compound  system  functional  remark  result
a free-standing (011) film of 8 cation layers cut from polar orthorhombic (Pca21) Hf0.5Zr0.5O2  polar axis c, Hf and Zr in alternate planes, 1×2 cell, with 3 × (F⁻ added on the positive face and O replaced by F on the negative face) per 75 Å² cell  r2SCAN+rVV10  not checked against measurements  layer-resolved ECoN, cation layer 7 from the positive (P+) polar surface 6.5; layer-resolved ECoN, cation layer 8 from the positive (P+) polar surface 5.3
polar o-phase (Pca21) ZrO2 (101) film with 8 layers of metal ions and vacuum on both sides  polar c axis, coverage of 4 H2O per 37 Å² on each face  r2SCAN+rVV10  not checked against measurements; it may have no barrier to the lower form; only metastable  layer-resolved ECoN, cation layer 7 from the positive (P+) polar surface 6.7; layer-resolved ECoN, cation layer 8 from the positive (P+) polar surface 6.5
polar o-phase (Pca21) HfO2 (001) film with 7 layers of metal ions and vacuum on both sides  bare slab, polar direction along c, face labels follow the polarization of the bulk-truncated structure  r2SCAN+rVV10  not checked against measurements; the film left that phase as it relaxed, and what it became depends on the search  layer-resolved ECoN, cation layer 7 from the positive (P+) polar surface 4.8